Computed values

Task: estimate the SevenNet-0 (machine-learned potential) result for Cu5Ru4Co3 [P3m1].
Answer: isotropic shear modulus μ (Hill approximation) 31.09 GPa, E_VRH 87.82 GPa, C11 225.7 GPa, C12 182.4 GPa, C13 108.9 GPa and C33 258.7 GPa

Q: What does r2SCAN meta-GGA give for Ni7W [Fm-3m] (uniaxially strained by +0.8% along [111]) (remark: doubtful)?
A: The magnetic moment per atom is 0.21 μ_B/atom.

Q: What does SevenNet-l3i5 (machine-learned potential) give for Ir4MnLu2As3 [P-4m2] (remark: not the ground state; doubtful: it relaxed to a cell whose proportions differ from the given one's by over 8%)?
A: The V/N is 17.5 Å³/atom.

Q: What does MACE-MPA-0 (machine-learned potential) give for Cd2Ge3O8 [C2/m] (remark: without LO-TO splitting)?
A: The highest Γ-point phonon frequency is 673 cm^-1.

Task: estimate the DFT (PBEsol) result for Zn2AgCu3Si2Te8 [C2].
Answer: V/N 26.8 Å³/atom

Q: What does r2SCAN meta-GGA give for InS [I4/mmm] (at 1.5 GPa)?
A: The a-axis length is 3.954 angstrom, the c lattice constant is 11.20 angstrom, the ρ_calc is 5.571 g/cc, the mean nearest-neighbour distance is 2.520 angstrom and the shortest interatomic distance involving In is 2.520 angstrom.
Experiment gives InS (Pnnm) at ambient pressure a density of 5.18 g/cm³.

Q: What does EV93 give for Ga2Y2Sc3N7 [R3m] (ε_biax = -2.4% in the (0001) plane)?
A: The electron band mass is 0.35 m₀.

Task: estimate the HSE06 hybrid DFT result for SrRuAl2 [Cmcm].
Answer: V/N 22.1 Å³/atom

Task: estimate the SOGGA11-X result for Ga2BPAs2 [Imm2].
Answer: calculated E_gap 2.81 eV

Task: estimate the HSE06 hybrid DFT result for LaYSiN2O2 [P3m1] (on the lattice of LaYCN2O2).
Answer: electron band mass 0.48 m₀

Q: What does HSE06 hybrid DFT give for IrLi2KH6 [P-3m1]?
A: The calculated direct gap E_g,dir is 3.813 eV.

Task: estimate the rMS-RPBEl result for A15 AuNb3 (uniaxially strained by +1.5% along [001]).
Answer: density of electronic states g(E) within roughly 0.2 eV on either side of the Fermi level 1.464 states/eV per atom

Task: estimate the EAM (force field) result for PtCu4Ag2 [Imm2] (uniaxially strained by +2.4% along [100]) (remark: doubtful: it relaxed to a cell whose proportions differ from the given one's by over 8%).
Answer: uniaxial normal stress (compression negative) 0.625 GPa

Q: What does PET-OMat-S (machine-learned potential) give for WHfO4 [C2/m]?
A: The V/N is 14.7 Å³/atom.

Q: What does r2SCAN meta-GGA give for Sb4Te3 [R-3m] (-3% uniaxial strain along [11-20])?
A: The energy difference ΔE with respect to the unstrained lattice is 4.653 meV/atom and the uniaxial normal stress (compression negative) is -1.515 GPa.

Task: estimate the DFT (PBEsol) result for Pb2CoIr [P4/mmm].
Answer: density of electronic states g(E) within roughly 0.2 eV on either side of the Fermi level 0.852 states/eV per atom, average electron speed at the Fermi level 3.074 10⁵ m/s, spin polarization ratio near the Fermi energy -31.20 % and largest local magnetic moment (spin contribution) 1.253 μ_B